We ran DD-r²SCAN on S substituting for O in baddeleyite (ZrO$_{2}$) (in its lowest form at each charge) (remark: the supercell may bias an open shell's anisotropy; not checked against measurements) and found that its dE_f/dε_∥ ((001) biaxial strain, tension positive, charge state -1, E$_{F}$ = E$_{VBM}$) is -315 meV/% and its strain derivative of the defect formation energy under uniaxial tension along [100], charge state -1, Fermi level at the VBM is -51 meV/%.
When C substituting for O adjacent to an O monovacancy in alpha-Al$_{2}$O$_{3}$ (in its lowest form at each charge) is calculated with HSE (remark: the supercell may bias an open shell's anisotropy; not checked against measurements), the dE_f/dε_∥ ((001) biaxial strain, tension positive, charge state +1, E$_{F}$ = E$_{VBM}$) is -173 meV/%, the strain derivative of the defect formation energy for uniaxial stress along [100] (tensile strain positive), charge state +1, E$_{F}$ at the VBM, minimum over defect orientations is -96 meV/% and the formation energy change per unit tensile strain under [100] uniaxial stress, highest value over orientations, q = +1, E$_{F}$ at the valence band maximum is -30 meV/%.
When Cu substituting for Hf in monoclinic ordered Hf$_{0.5}$Zr$_{0.5}$O$_{2}$ in Pc, No. 7 (an ordered alloy, in its lowest form at each charge) is calculated with DD-r²SCAN (remark: the supercell may bias an open shell's anisotropy; not checked against measurements), the dE_f/dε_∥ ((001) biaxial strain, tension positive, charge state -1, E$_{F}$ = E$_{VBM}$) is 49 meV/% and the strain derivative of the defect formation energy under uniaxial tension along [100], charge state -1, Fermi level at the VBM is 22 meV/%.
We ran HSE on Nb substituting for Si in β-Si$_{3}$N$_{4}$ (in its lowest form at each charge) (remark: the supercell may bias an open shell's anisotropy; not checked against measurements) and found that its rate of change of formation energy with (001) in-plane biaxial tensile strain at charge 0 is -190 meV/%, its rate of change of the formation energy with uniaxial-stress tensile strain along [100], q = 0, lowest value over orientations is -106 meV/% and its strain derivative of the defect formation energy for uniaxial stress along [100] (tensile strain positive), charge state 0, maximum over defect orientations is -9 meV/%.
We ran HSE on Ti substituting for Hf in ferroelectric orthorhombic HfO$_{2}$ (in its lowest form at each charge) (remark: the supercell may bias an open shell's anisotropy; not checked against measurements) and found that its dE_f/dε_∥ ((001) biaxial strain, tension positive, charge state -1, E$_{F}$ = E$_{VBM}$) is 35 meV/% and its strain derivative of the defect formation energy under uniaxial tension along [100], charge state -1, Fermi level at the VBM is 24 meV/%.
When As on Si's site next to interstitial O in α-quartz SiO2 in P3221 (in its lowest form at each charge) is calculated with r²SCAN (remark: the supercell may bias an open shell's anisotropy; not checked against measurements), the rate of change of formation energy with (001) in-plane biaxial tensile strain at charge 0 is -54 meV/%, the rate of change of the formation energy with uniaxial-stress tensile strain along [100], q = 0, lowest value over orientations is -26 meV/% and the strain derivative of the defect formation energy for uniaxial stress along [100] (tensile strain positive), charge state 0, maximum over defect orientations is -17 meV/%.
We ran DD-r²SCAN on Ni substituting for In in bixbyite In$_{2}$O$_{3}$ in Ia$\bar{3}$, No. 206 (in its lowest form at each charge) (remark: the supercell may bias an open shell's anisotropy; not checked against measurements) and found that its dE_f/dε_∥ ((001) biaxial strain, tension positive, charge state -1, E$_{F}$ = E$_{VBM}$) is 53 meV/%, its strain derivative of the defect formation energy for uniaxial stress along [110] (tensile strain positive), charge state -1, E$_{F}$ at the VBM, minimum over defect orientations is 14 meV/% and its formation energy change per unit tensile strain under [110] uniaxial stress, highest value over orientations, q = -1, E$_{F}$ at the valence band maximum is 23 meV/%.
We ran r²SCAN on N on O's site next to a vacancy of Zn in InGaZnO4 in P2/m (with its cations ordered, in its lowest form at each charge) (remark: the supercell may bias an open shell's anisotropy; not checked against measurements) and found that its dE_f/dε_∥ ((001) biaxial strain, tension positive, charge state -2, E$_{F}$ = E$_{VBM}$) is -148 meV/% and its strain derivative of the defect formation energy under uniaxial tension along [100], charge state -2, Fermi level at the VBM is -36 meV/%.
We ran HSE on Sc on Mg's site in MgO in Fm-3m (in its lowest form at each charge) (remark: the supercell may bias an open shell's anisotropy; not checked against measurements) and found that its (dE_f/dε_∥)_min over orientations, (001) biaxial strain, tension positive, q = 0 is -120 meV/%, its biaxial strain coefficient of the defect formation energy ((001) plane, tensile positive), highest value over all orientations, charge state 0 is -75 meV/%, its rate of change of the formation energy with uniaxial-stress tensile strain along [110], q = 0, lowest value over orientations is -57 meV/% and its strain derivative of the defect formation energy for uniaxial stress along [110] (tensile strain positive), charge state 0, maximum over defect orientations is -36 meV/%.
We ran DD-r²SCAN on an oxygen divacancy in bixbyite Y$_{2}$O$_{3}$ (in its lowest form at each charge) (remark: the supercell may bias an open shell's anisotropy; not checked against measurements) and found that its (dE_f/dε_∥)_min over orientations, (001) biaxial strain, tension positive, q = -1, E$_{F}$ = E$_{VBM}$ is -67 meV/%, its maximum dE_f/dε over defect orientations for biaxial tensile strain in the (001) plane, q = -1, E$_{F}$ at the VBM is -28 meV/%, its strain derivative of the defect formation energy for uniaxial stress along [110] (tensile strain positive), charge state -1, E$_{F}$ at the VBM, minimum over defect orientations is -27 meV/% and its formation energy change per unit tensile strain under [110] uniaxial stress, highest value over orientations, q = -1, E$_{F}$ at the valence band maximum is -1 meV/%.
When Cr on La's site in hexagonal La2O3 in P-3m1 (in its lowest form at each charge) is calculated with HSE (remark: the supercell may bias an open shell's anisotropy; not checked against measurements), the dE_f/dε_∥ ((001) biaxial strain, tension positive, charge state +1, E$_{F}$ = E$_{VBM}$) is 190 meV/% and the strain derivative of the defect formation energy under uniaxial tension along [100], charge state +1, Fermi level at the VBM is 32 meV/%.
When Rh substituting for Ga in β-Ga$_{2}$O$_{3}$ in C2/m, No. 12 (in its lowest form at each charge) is calculated with r²SCAN (remark: the supercell may bias an open shell's anisotropy; not checked against measurements), the dE_f/dε_∥ ((001) biaxial strain, tension positive, charge state +1, E$_{F}$ = E$_{VBM}$) is -24 meV/% and the strain derivative of the defect formation energy under uniaxial tension along [100], charge state +1, Fermi level at the VBM is 10 meV/%.
When N substituting for O in rutile SnO$_{2}$ (in its lowest form at each charge) is calculated with DD-r²SCAN (remark: the supercell may bias an open shell's anisotropy; not checked against measurements), the rate of change of formation energy with (001) in-plane biaxial tensile strain at charge 0 is -53 meV/% and the dE_f/dε (uniaxial stress ∥ [100], tensile ε > 0, q = 0) is -10 meV/%.
When B substituting for Si in sinoite (Si$_{2}$N$_{2}$O) (in its lowest form at each charge) is calculated with HSE (remark: the supercell may bias an open shell's anisotropy; not checked against measurements), the rate of change of formation energy with (001) in-plane biaxial tensile strain at charge 0 is 155 meV/% and the dE_f/dε (uniaxial stress ∥ [100], tensile ε > 0, q = 0) is 60 meV/%.
We ran DD-r²SCAN on N substituting for O in cuprite (Cu$_{2}$O) (in its lowest form at each charge) (remark: the supercell may bias an open shell's anisotropy; not checked against measurements) and found that its (dE_f/dε_∥)_min over orientations, (001) biaxial strain, tension positive, q = 0 is -26 meV/%, its biaxial strain coefficient of the defect formation energy ((001) plane, tensile positive), highest value over all orientations, charge state 0 is 20 meV/%, its rate of change of the formation energy with uniaxial-stress tensile strain along [110], q = 0, lowest value over orientations is -7 meV/% and its strain derivative of the defect formation energy for uniaxial stress along [110] (tensile strain positive), charge state 0, maximum over defect orientations is 7 meV/%.